formula	symmetry	functional	remark	magnetic moment [μB/atom]
RuAs3O7	Cmcm	r²SCAN+rVV10	-	0.0
Pr3Th5As8	R-3m, #166	r2SCAN	4f moments left out	0.0
In8Al(AsF6)7F6	R-3	r2SCAN	-	0.0
KTaCl6	R-3, #148	r²SCAN+rVV10	-	0.0
LaAg2Bi2	P4/nmm	r²SCAN+rVV10	-	0.0
Ta6C5	C2/m, #12	r2SCAN	-	0.0
MgMn3O4	Pm-3m	r²SCAN+U	-	0.0
Fe64NiSi63	Pm-3m, #221	r2SCAN	the magnetic order is undecided	0.0
Os2Ir	Cmcm, #63	r2SCAN	-	0.0
ScIrSb	F-43m, #216	r2SCAN	-	0.0
Ga4Sb3N	P-43m, #215	r2SCAN	-	0.0
BaY2MgO5	Immm	r²SCAN+rVV10	-	0.0
MgPd5Si	P4/mmm, #123	r2SCAN	-	0.0
Rb2TaNiSe4	C2/c, #15	r²SCAN+rVV10	the magnetic order is undecided	0.1
Mg27PoSe26	Fm-3m, #225	r2SCAN	-	0.0
Ba2MgSi2O7	P-421m	HSE06	-	0.0
Ce3Ag4Sn4	Immm, #71	r2SCAN	-	0.0
Zr36TaGe17N18	P-6m2	PBEsol	-	0.0
Tl2BaO2	R-3m, #166	r²SCAN+rVV10	-	0.0
MgPt2	Fd-3m, #227	r2SCAN	-	0.0
Cr3N	P6_322, #182	PBEsol	-	0.0
AuI	P42/ncm	r²SCAN+rVV10	-	0.0
C15 ZrW2	-	PBEsol	-	0.0
CrVO3	R3c, #161	r²SCAN+U+rVV10	the magnetic order is undecided	0.0